## ordered Ga0.6Al0.4As (space group R3m)
DFT-PBEsol results
lattice constant a: 4.007 Å
lattice constant c: 49.04 Å
density: 4.658 g/cm³
mean distance to the nearest neighbour: 2.452 Å
shortest distance between two atoms: 2.448 Å

## Sr2ZnN2 (space group I4/mmm), Y substituting for Sr, 1 in every 10 substituted
DFT-PBE results
remark: doubtful: it includes the strain energy of another functional's geometry
substitution energy: -1.0 eV

## ordered Ta0.5Nb0.5Co3 (space group P-6m2), neutral Co vacancy (site 2 of 2), supercell of 24 atoms
DFT-PBEsol results
mean outward shift of the defect site's first shell of neighbours: -0.012 Å
largest shift of a host atom: 0.087 Å

## Hf5Si3 (space group P63/mcm), neutral H interstitial, supercell of 32 atoms
DFT-PBE results
largest shift of a host atom: 0.023 Å